When Ti (0001) on top of AlF₃ (01−12) is calculated with r2SCAN+rVV10 with HSE06 band edges, the electron barrier is 2.97 eV.

When PdSe (110) covered by Mo₂B (101) is calculated with r2SCAN+rVV10 with HSE06 band edges (remark: this method failed a lab check: a barrier's change between two metals on one substrate), the electron barrier is 0.174 eV and the hole barrier is 0.735 eV.

When AgAlTe₂ (101) covered by hexagonal La (0001) is calculated with r2SCAN+rVV10 with HSE06 band edges (remark: this method failed a lab check: a barrier's change between two metals on one substrate), the electron barrier is 0.592 eV and the hole barrier is 1.37 eV.

We ran r2SCAN with hybrid band edges on the amorphous HfN₀.₅₂O₁.₂₂/4H-SiC heterojunction (remark: a learned potential made the glass; this method failed a lab check: barrier for electrons) and found that its electron barrier is 0.113 eV.

We ran r2SCAN+rVV10 with HSE06 band edges on CoF₂ (101) covered by NiS (10-11) (remark: this method failed a lab check: a barrier's change between two metals on one substrate) and found that its electron barrier is 2.95 eV and its hole barrier is 2.02 eV.

When 1L-MoSe₂/Ca₂N is calculated with r2SCAN+rVV10 with HSE06 band edges (remark: this method failed a lab check: a barrier's change between two contacts, against spectra), the electron barrier is 0.534 eV and the hole barrier is 1.27 eV.

We ran r2SCAN+rVV10 with HSE06 band edges on AgCoO₂ (10-10) covered by Fe (110) (remark: this method failed a lab check: a barrier's change between two metals on one substrate) and found that its electron barrier is 1.24 eV and its hole barrier is 1.56 eV.

We ran r2SCAN+rVV10 with HSE06 band edges on Ccce AuSn4(010) on P4/nmm BaZrN2(001) (remark: this method failed a lab check: a barrier's change between two metals on one substrate) and found that its electron barrier is 1.63 eV and its hole barrier is 0.354 eV.

We ran r2SCAN+rVV10 with HSE06 band edges on YScO₃ (001) covered by Nb (110) (remark: this method failed a lab check: a barrier's change between two metals on one substrate) and found that its electron barrier is 1.79 eV and its hole barrier is 4.51 eV.

We ran r2SCAN with HSE06 band edges on TaGe₂ on a Ge (100) substrate and found that its electron barrier is 0.614 eV and its hole barrier is 0.0384 eV.

When AlInP₂ (001) [zincblende (100)] covered by SrAg₅ (10-10), fit 2 is calculated with r2SCAN+rVV10 with HSE06 band edges (remark: this method failed a lab check: a barrier's change between two metals on one substrate), the electron barrier is 1.29 eV and the hole barrier is 0.896 eV.

We ran r2SCAN+rVV10 with HSE06 band edges on Y₂Si₂O₇ (110) covered by Ni₃Si (100) (remark: this method failed a lab check: a barrier's change between two metals on one substrate) and found that its electron barrier is 2.30 eV and its hole barrier is 4.32 eV.

We ran r2SCAN with HSE06 band edges on Li on a SiGe (100) substrate and found that its electron barrier is 0.189 eV and its hole barrier is 0.845 eV.

When Y₃Si₅ on an AlGaAs₂ (110) substrate is calculated with r2SCAN with HSE06 band edges (remark: this method failed a lab check: a barrier's change between two contacts on one III–V crystal; this method failed a lab check: a barrier's change between two nitrides or other such compounds on Si or Ge), the electron barrier is 0.904 eV and the hole barrier is 0.835 eV.

When Cu₃NbSe₄ (110) covered by Nb₂B₃ (010) is calculated with r2SCAN+rVV10 with HSE06 band edges (remark: this method failed a lab check: a barrier's change between two metals on one substrate), the electron barrier is 0.933 eV and the hole barrier is 1.22 eV.

When LiF (100) covered by hexagonal C (0001) is calculated with r2SCAN+rVV10 with HSE06 band edges (remark: this method failed a lab check: a barrier's change between two metals on one substrate), the electron barrier is 6.71 eV and the hole barrier is 5.13 eV.